Calculated properties

r²SCAN+rVV10 gives B20 CoSi [P213] a net magnetic moment μ of 0.00 μB/atom.
Boltzmann equation in r²SCAN, with Li's mass set to 28 gives LiSiBO4 [I-4] (temperature: 300, mass of: Li, mass: 28.0) a share of κ_lat due to interband phonon tunnelling at 300 K (r2SCAN, Boltzmann equation, mass substitution on one element) of 1.71 %, a Γ_4ph/Γ_total of heat-carrying phonons at 300 K (r2SCAN, BTE, mass of one element changed) of 7.8 %, a Λ50 at 300 K (phonon BTE, r2SCAN, mass of one element changed) of 51.4 nm, a κL along a at 300 K (BTE, r2SCAN, one element's mass modified) of 14.95 W/mK, a b-axis lattice thermal conductivity at 300 K (BTE, r2SCAN) with the atomic mass of one element changed of 14.95 W/mK and a κL along c at 300 K (r2SCAN BTE, mass of one atomic species changed) of 14.72 W/mK.